Compound, Symmetry, Method, Bulk modulus [GPa]
H8 Hf1 Zr3, No. 139, r2SCAN, 143
LiBeZrAu, F-43m, PET-MAD-S 1.6 (machine-learned potential), 114